[HSE06] corundum (Al2O3), H_i–Si_Al, charge -1, spin 1/2, about C3 symmetry, nucleus: Al with 6 O at 1.84 to 1.98 Å, 3.2 Å from the atom with the most spin, mean of 3 alike (remark: the isotropic part lacks core polarization): ²⁷Al Fermi contact coupling A_iso = 7.85 MHz, axial part b of the aluminum-27 hyperfine interaction (A∥ = A_iso + 2b) = 0.84 MHz
[DD-PBE0 on HSE06 geometries] wurtzite AlN [P63mc], O on N's site next to a vacancy of N, charge -1, spin 1/2, about Cs symmetry, nucleus: Al with 3 N at 1.92 to 1.93 Å and 1 Al at 2.61 Å, 2.61 Å from the atom with the most spin (remark: the isotropic part lacks core polarization): ²⁷Al Fermi contact coupling A_iso = -40.3 MHz, axial part b of the aluminum-27 hyperfine interaction (A∥ = A_iso + 2b) = 2.10 MHz